Simulation summary

Q: What does LAK on r2SCAN geometries give for an O atom (bonded to 2 In and 2 Zn; 3.35 Å from the defect) at an O vacancy holding one H (charge +1; as H on metal; the missing O was bonded to 1 In, 1 Ga and 1 Zn; nearest metals Ga at 1.8 Å, Zn at 2.1 Å, In at 2.4 Å, Zn at 3.0 Å and Ga at 3.5 Å) in amorphous InGaZnO4 (remark: such values missed their lab check; a learned potential made the glass; includes a lasting rearrangement of the glass)?
A: The C_Q(¹⁷O) is 1.97 MHz.